formula, symmetry, case, theory, remark, result
amorphous In-Ga-Zn oxide (In:Ga:Zn = 10:1:1), -, "O atom (neighbours Zn at 1.99 Å (which has 4 O), In at 2.17 Å (5 O), In at 2.28 Å (6 O), In at 2.38 Å (6 O); 2.6 Å from the defect) at an O vacancy (charge +2; the missing O was bonded to 3 In; nearest metals In at 2.4 Å, In at 2.6 Å, In at 2.9 Å, In at 2.9 Å and Zn at 3.2 Å)", LAK with a full core hole on r²SCAN geometries, such values missed their lab check; a learned potential made the glass, shift in the O K-edge absorption threshold with respect to the same atom without the defect -0.21 eV; change in oxygen K-edge X-ray absorption centroid energy from that of the same atom without the defect -0.45 eV
CH3F(ads) → CH3(ads) + F(ads) on Ni-terminated δ-Ni2Si(100) (axes b < a < c), -, -, rev-vdW-DF2, -, "carbon-fluorine distance in the activated complex (bond being broken) 1.93 Å; abs(ν_imag) at the TS, rigid slab 522 cm⁻¹; Q_ads^TS (Bader, net) -0.32 e; ΔE_ZPE‡ for the forward reaction -0.11 eV"
monoclinic (P21/c) HfO2 with Be on 3.12% of the cation sites and compensating vacancies on 1.56% of the O sites, -, "clamped to the polar phase's (111) plane at 0% biaxial strain, in its own lowest orientation, one quasi-random Hf31BeO63 cell", r²SCAN+rVV10, the monoclinic phase is strongly distorted, volume/cation 34.78 Å3; mean biaxial stress (tension positive) 2.3 GPa
Fe in place of Ti paired with a vacancy of O at the 180° domain wall on (100) in tetragonal PbTiO3, -, "with a and b clamped to SrTiO3, charge +1, defect at (0.5, 0.5, 0.5) and (0.5, 0, 0.5) of the non-polar parent's cell, one defect per 65 Å² of wall", r²SCAN on r²SCAN+rVV10 geometries, "not checked against measurements; uncorrected for its images' field, which can attract the wall", defect-to-DW binding energy (positive means attraction) 0.291 eV; absolute domain-to-domain energy difference of the defect 0.001 eV
single gas-phase pair of neutral Na and Zn atoms, -, "ΔE = E_pair − ΣE_atom, lowest electronic state identified", scalar-relativistic r²SCAN, not checked against measurements, energy relative to the separated atoms at R = 2.8 Å -0.101 eV
gaseous GeHBr2, -, name: dibromogermyl radical, B2GP-PLYP-D3(BJ)//ωB97X-D3(BJ), not checked against measurements, vertical ionisation energy (VIE) 8.85 eV; adiabatic ionization potential 7.89 eV; electron affinity at the fixed neutral geometry 2.21 eV; electron affinity (adiabatic) 3.07 eV; vertical photodetachment energy of the anion 3.63 eV
gaseous Mo(CH3)Cl3, -, -, PBE0-D3(BJ)//ωB97X-D3(BJ), "the singlet is spin-contaminated, so the true gap may be twice this", spin-state splitting (singlet minus triplet) 38.1 kJ/mol
am-InGaZnO4, -, "Ga atom (bonded to 4 O; 3.69 Å from the defect) at an O vacancy (charge 0; the missing O was bonded to 1 In and 3 Zn; nearest metals Zn at 1.7 Å, Zn at 1.9 Å, In at 2.0 Å, Zn at 2.5 Å and Ga at 3.5 Å)", LAK on r²SCAN geometries, such values missed their lab check; a learned potential made the glass; it may ionize in a larger cell, ⁷¹Ga QCC (C_Q) 17.9 MHz
single gas-phase pair of neutral Ge and Os atoms, -, "spin treatment: unrestricted, state: lowest found", scalar-relativistic LDA, unlike r2SCAN's, net number of unpaired electrons at 0.35 Å 0.00
"GaMe3 adsorbed on bare α-quartz SiO2(0001), closed by siloxane bridges", -, "intact molecule, surface coverage 0.70 nm^-2", r²SCAN+rVV10, not checked against measurements, adsorption energy E_ads (negative = exothermic) -0.49 eV
wurtzite ZnO, P6_3mc, "fluorine-vacancy pair (F_O–V_Zn), charge +1, spin 1, about Cs symmetry, nucleus: Zn with 4 O at 1.94 to 2.00 Å, 2.0 Å from the atom with the most spin, mean of 2 alike", HSE06, the isotropic part lacks core polarization, ⁶⁷Zn Fermi contact parameter a -9.36 MHz; ⁶⁷Zn anisotropic hyperfine constant b (A∥ = a + 2b) -0.89 MHz
unsupported 6-cation-layer ZrO2 (001) slab cleaved from the monoclinic P21/c phase, -, "under +3% biaxial strain, clean surfaces", r²SCAN+rVV10, not checked against measurements; the k-mesh can miss a band edge, "χ (bulk CBM, two-surface average) 3.35 eV"
the gas-phase reaction ScCl3(OH2) → ScCl3 + H2O, -, -, r²SCAN-D4//PBE0-D3(BJ), not checked against measurements, reaction enthalpy for bond cleavage at 298 K 120.1 kJ/mol
"a single Ru adatom at a B step (with a triangular microfacet), with Mn in every third site of its edge, of Ru(0001)", -, -, RPBE, functionals disagree on its spin; the added element's arrangement is assumed, energy change on moving from the terrace to the foot of the step -0.405 eV
WSi2, I4/mmm, "self-supporting film (orientation (110), thickness 0.45 nm), 2-monolayer film, J ∥ [1-1-1], 300 K", RPBE on rescaled r²SCAN geometries, not checked against measurements, width-normalised ballistic conductance for a chemical potential shift of -0.2 eV 5.41 G₀/nm; width-normalised ballistic conductance for a chemical potential shift of -0.1 eV 4.71 G₀/nm; width-normalised ballistic conductance for a chemical potential shift of +0.1 eV 5.36 G₀/nm; width-normalised ballistic conductance for a chemical potential shift of +0.2 eV 4.91 G₀/nm
a-InGaZnO (In:Ga:Zn = 4:1:1), -, "Ga atom (bonded to 4 O at 1.79 to 1.87 Å), undefected host, quenched structure no. 1", LAK on r²SCAN geometries, such values missed their lab check; a learned potential made the glass, ⁷¹Ga QCC (C_Q) 13.0 MHz